formula; space group; system; theory; remark; result; observed
Hf-Ti-Mo-Pd compound HfTiMoPd; P4mm, no. 99; -; optB88-vdW; -; "near-Fermi-level density of states (DOS, window half-width ≈ 0.2 eV) 0.664 states/eV per atom; average Fermi velocity 3.608 10⁵ m/s"; -
mercury gallium bromide (HgGaBr4); P-1, no. 2; -; HSE06+D3; -; theoretical direct band gap 3.578 eV; -
Ni3Au2CuSn2; Pm; -; r2SCAN; -; V/N 14.9 Å³ per atom; -
B2CaSe4; Cccm, no. 66; -; LAK; doubtful; harmonic mean of the directional hole effective masses 0.566 m_e; -
Co-Ga compound Co7Ga3; C2/m, no. 12; -; r2SCAN; -; magnetic moment 1.00 μB per atom; -
Cu5O4PTe; P4/nmm, no. 129; -; r2SCAN; -; E_form -0.91 eV per atom; -
hexagonal chromium disilicide; -; [0001] axis strained by +1%, remaining dimensions unchanged; GW (G0W0 from PBE); -; theoretical direct band gap 0.723 eV; unstrained CrSi2 (P6222): smallest direct gap = 0.67 eV (optical absorption)
Hf-In-Ga compound Hf4InGa; Cmmm, no. 65; +2.4% [010] uniaxial strain; SCAN+rVV10; -; near-Fermi-level density of states (DOS, window half-width ≈ 0.2 eV) 0.373 states/eV per atom; -